r²SCAN run on (111) LiF surface [Fm3̄m], one face of a slab cut with steps, 16.1 Å thick, lateral cell 5.64 by 5.64 Å, included angle 60°, Li lying 1.10 Å under that face's outermost atom (remark: a lower structure may be missing; may depend on the slab's thickness) finished: q_Bader = 0.91 e, minimum Li-F distance = 1.82 angstrom
r²SCAN run on (111) BAs surface [F4̄3m], 19.3 Å slab, cut between atomic planes 2.07 Å apart, with B outermost on one side and As on the other, reconstructed in a cell of 3.38 × 5.86 Å, on the side cut with B outermost, for the outermost As atom (remark: may depend on the slab's thickness) finished: q_Bader = -0.12 e, minimum As-B distance = 2.056 angstrom
r²SCAN run on (111) ZrC surface [Fm3̄m], Zr atom 1.45 Å beneath the outermost atom, 16.3 Å stepped slab, in-plane cell a = 6.66 Å, b = 6.66 Å, angle 60° (remark: may depend on the slab's thickness; r2SCAN probably overstates the clean faces' magnetism; the clean faces are a reconstruction, which may need heat to form) finished: q_Bader = 1.67 e, magnetic moment on the atom = 0.10 μB
r²SCAN run on (100) IrSi surface [Pnma], MnP-type structure, axes b < a < c, 16.6 Å slab, with a stepped cut in a cell of 6.50 × 7.06 Å at 63°, on one of the slab's two faces, for the Ir atom 0.63 Å below the outermost atom finished: q_Bader = -1.26 e, minimum Ir-Si distance = 2.339 angstrom
r²SCAN run on (100) SnCu₃ surface [Pmmn], D0a structure, axes b < c < a, 16.4 Å slab, with a stepped cut in a cell of 4.28 × 9.56 Å, for the Cu atom 0.01 Å below the outermost atom finished: q_Bader = -0.10 e, d_min(Cu-Cu) = 2.408 angstrom
r²SCAN run on (001) ZrO₂ surface [P4₂/nmc], tetragonal structure, 15.7 Å slab, cut between atomic planes 0.56 Å apart, with O outermost on both sides, reconstructed in a cell of 3.60 × 7.20 Å, for the Zr atom 0.92 Å below the outermost atom finished: q_Bader = 2.61 e, minimum Zr-O distance = 1.988 angstrom
r²SCAN run on (111) BeSe surface [F4̄3m], one face of a slab cut with steps, 20.9 Å thick, lateral cell 7.31 by 7.31 Å, included angle 60°, Se lying 0.08 Å under that face's outermost atom (remark: may depend on the slab's thickness) finished: q_Bader = -1.59 e, minimum Se-Be distance = 2.107 angstrom